1. W/Pd(2 ML)/Cu(100) (single adatom, pseudomorphic film): r²SCAN+rVV10 (remark: a lower site may have been missed; the added element's arrangement is assumed) distance to the nearest Pd atom (at the easiest hop's saddle) 2.34 Å, height above the clean surface's outermost atom (at the easiest hop's saddle) 1.77 Å, Bader charge (at the easiest hop's saddle) 0.94 e, magnitude of its Hirshfeld spin moment (at the easiest hop's saddle) 0.90 μB